Simulation summary

| crystal | symmetry | theory | remark | mixing enthalpy with respect to P4/mmm WNi$_6$Ga and P4/mmm TaNi$_6$Ga [meV atom⁻¹] |
|---|---|---|---|---|
| TaWNi$_{12}$Ga$_2$ intermetallic | I4/mmm | LDA | doubtful: it includes the strain energy of another functional's geometry | -3.575 |